Simulation summary

Within the RPA on the rivals' mixture (on r2SCAN's orbitals), BiF<sub>5</sub>Sn (space group P2<sub>1</sub>/c, no. 14) is found to have a RPA energy relative to competing phases of 19 meV per atom. Within the RPA on the rivals' mixture (on r2SCAN's orbitals), AlSi3C3N (space group P3m1) is found to have a RPA energy relative to competing phases of 31 meV per atom. Be<sub>4</sub>N<sub>4</sub>Si (space group Pmm2, no. 25) was studied in the RPA on the rivals' mixture (on r2SCAN's orbitals), where its RPA energy relative to competing phases equals 61 meV per atom. Be<sub>2</sub>H<sub>6</sub>Mg (space group P2<sub>1</sub>, no. 4) was studied in the RPA on the rivals' mixture (on r2SCAN's orbitals), where its RPA energy relative to competing phases equals 9 meV per atom. AlRuTiV (space group F-43m, no. 216) was studied in the RPA on the rivals' mixture (on r2SCAN's orbitals), where its RPA energy relative to competing phases equals 103 meV per atom. Ca<sub>2</sub>O<sub>4</sub>Zr (space group Pbam, no. 55) was studied in the RPA on the rivals' mixture (on r2SCAN's orbitals), where its RPA energy relative to competing phases equals -6 meV per atom. Within the RPA on the rivals' mixture (on r2SCAN's orbitals), Ge2IrO6 (space group P-421m) is found to have a RPA energy relative to competing phases of 36 meV per atom.